Computed values

crystal; space group; functional; remark; formation energy per atom [eV per atom]
rhombohedral Sr₂F₃Cl; R3m; PBE+D3(BJ); doubtful: it includes the strain energy of another functional's geometry; -3.6
vacancy-ordered double perovskite cesium hexachloroplatinate(IV); Fm3̄m; PET-MAD-S 1.6 (machine-learned potential); -; -1.5